First-principles data

DFT (LDA) gives a 2D form of As<sub>4</sub>S<sub>3</sub>Te<sub>3</sub> in Cm (1 layer) (remark: doubtful) an E<sub>vac</sub> − E<sub>CBM</sub> of 5.14 eV. r2SCAN+D3(BJ)-ATM predicts that the ScIn<sub>4</sub>N<sub>5</sub> (010) surface in Cm (7.0 Å film) has an E<sub>vac</sub> − E<sub>CBM</sub> of 3.94 eV. HISS predicts that a neutral Si vacancy in Sr2RuRhSi2 in P-4m2 (24-atom cell) has a density of states within about 0.4 eV of the Fermi energy of 0.346 states/eV per atom. hybrid DFT (HSE06) gives a (001)-oriented slab of PtNi<sub>2</sub> (about 11 Å thick) (remark: doubtful: the cells may be in different spin or electronic states, so their differences needn't come from the stated change) a net magnetization of 0.75 μB per atom. DFT-PBEsol predicts that RbIn4I5 in I4/m has a volume per atom of 41.2 Å^3/atom. hybrid DFT (HSE06) predicts that a nitrogen dopant on an oxygen site (site 2 of 3) in RbSO2H in C2/m (1 out of 16) has an energy of substitution of 5.01 eV. mBJ predicts that LiGaSeS in I212121 has a photon energy at which the absorption coefficient reaches 10 μm⁻¹ of 4.271 eV, a reflectivity R(λ = 589 nm) of 14.63 %, a refractive index at a wavelength of 589 nm of 2.239, an extinction coefficient at 589 nm of 0.000, a refractive index at a wavelength of 193 nm of 2.607 and an extinction coefficient at 193 nm of 1.387. rev-vdW-DF2 predicts that the Rh<sub>2</sub>In<sub>2</sub>Sn (100) surface in P4/mbm (10.6 Å film) has a work function Φ of 4.58 eV. DFT (LDA) predicts that the BaMg<sub>3</sub> (110) surface in Fm-3m (5.5 Å film) (remark: doubtful: it includes the strain energy of another functional's geometry) has a surface energy γ of 0.55 J m⁻². PBEsol+DMFT gives a (100)-oriented slab of CrCo<sub>5</sub> (about 7 Å thick ({110} on the underlying cubic axes), with Fe for the outermost Co) a theoretical bandgap energy of 0.00 eV. SevenNet-0 (machine-learned potential) gives the MgYAuCu (110) surface in F-43m (4.7 Å film) a surface energy γ of 0.77 J m⁻². optB88-vdW predicts that a neutral N monovacancy (site 2 of 3) in CsNiC<sub>3</sub>N<sub>3</sub>S<sub>3</sub> in P2<sub>1</sub>/c (44-atom cell) has a total magnetization of the cell of 7 μB and a max. atomic spin moment m<sub>s</sub> of 1.409 μB. DFT (r2SCAN) gives the MgAu<sub>8</sub>Ga<sub>2</sub> (001) surface in C2/m (12.4 Å film) a density of states within about 0.2 eV of the Fermi energy of 0.280 states/eV per atom. optB88-vdW gives a neutral Al monovacancy (next to 4 P) in Al<sub>8</sub>NP<sub>7</sub> in P-4m2 (64-atom cell, from the pure elements) (remark: doubtful: it includes the strain energy of another functional's geometry) an E<sub>f</sub> of 4.71 eV. DFT (r2SCAN) predicts that the (010) surface of IrGaAl4 in I41/amd (10.5 Å film) has a surface energy γ of 1.43 J m⁻². rVV10 gives a 2D form of Hf<sub>2</sub>SnSe<sub>6</sub> in P-31m (1 layer) an E<sub>vac</sub> − E<sub>CBM</sub> of 5.80 eV.